DFT results

monoclinic GdMoO4F (P21/c, #14) / DFT (r2SCAN) / ⟨q_Bader⟩(Gd): 2.31 e / ⟨q_Bader⟩(Mo): 2.77 e / ⟨q_Bader⟩(O): -1.07 e / ⟨q_Bader⟩(F): -0.79 e
monoclinic Cs2Li2US4 (C2/m, #12) / r2SCAN+rVV10 / ⟨q_Bader⟩(Cs): 0.79 e / ⟨q_Bader⟩(Li): 0.87 e / ⟨q_Bader⟩(U): 2.11 e / ⟨q_Bader⟩(S): -1.36 e